DFT results

NaCl [Pm-3m] by DFT-r2SCAN → ρ 1.80 g cm⁻³, crystal binding energy relative to isolated atoms 2.91 eV/atom; vs lab value: NaCl (Fm-3m): density 2.16 g/cm³ (300 K), cohesive energy 640 kJ/mol (enthalpy of atomization)
CsInF4 [P4/mmm] by DFT-HSE06 → magnetization M 0.00 μ_B/atom